{"formula": "CsLiCu2Br4", "sg": "I222", "xc": "rSCAN", "remark": "doubtful: it includes the strain energy of another functional's geometry", "formation energy [eV/atom]": -1.2}
{"formula": "BaAlGaPo4", "sg": "I222", "xc": "r2SCAN", "lowest ω_opt(Γ) (< 0 if imaginary) [cm-1]": 22.06}
{"formula": "AgIn5", "sg": "P-62m", "xc": "BEEF-vdW", "volume per atom [Å³ per atom]": 27}
{"formula": "Gd3C", "sg": "Immm", "xc": "PBEsol", "magnetic moment per atom [μB/atom]": 5.7}
{"formula": "Li3H3I2ClBr3", "sg": "Cm", "case": "+0.5% biaxial strain parallel to (001)", "xc": "r2SCAN", "computed Eg (direct) [eV]": 4.530}
{"formula": "Sn4ZnSe5", "sg": "I4", "xc": "PET-OMAD-S (machine-learned potential)", "formation energy [eV/atom]": -0.4}
{"formula": "Hg2SnGeAs4", "sg": "I-42m", "xc": "PBEsol", "Debye temperature from elastic wave velocities [K]": 197.0}
{"formula": "CoPtSi4", "sg": "P4/mmm", "case": "pressurized to 6 GPa", "xc": "r2SCAN", "computed energy band gap [eV]": 0.0}